Q: What does DFT (r2SCAN) give for CaCu₂Ge (calcium copper germanide) [P6₃/mmc, #194]?
A: The formation energy from the elements is -0.3 eV atom⁻¹.

Q: What does r2SCAN+rVV10 give for KHSO4 [P21/c]?
A: The formation energy from the elements is -1.7 eV atom⁻¹.
Measurements on KHSO4 (Pbca) find a formation enthalpy of -1161 kJ/mol (298 K).

Q: What does DFT (r2SCAN) give for Fe₃Be₈Al intermetallic [I4̄2d, #122]?
A: The formation energy from the elements is -0.2 eV atom⁻¹.

Q: What does DFT (r2SCAN) give for GdGa₂ intermetallic [P6/mmm, #191]?
A: The largest local moment is 7.17 μB, the spontaneous magnetization is 0.00 T, the Fermi-level spin polarization magnitude is 0.0 % and the energy change from FM to the most stable non-FM ordering is -9 meV per magnetic atom.